DFT results

Ag2ZnCa3 [P4/mmm, #123]; TM; theoretical energy band gap 0.00 eV
α-V2O5 [Pmmn], +1% biaxial strain in the (001) plane, other dimensions held; HSE06; theoretical energy band gap 3.36 eV [experiment: unstrained V2O5 (Pmmn): band gap = 2.17 eV]
Al2GaScInN5 [Cm, #8]; evGW@r2SCAN; theoretical energy band gap 3.62 eV
Ti3NbPd2 [P4/mmm]; HSEsol; theoretical energy band gap 0.00 eV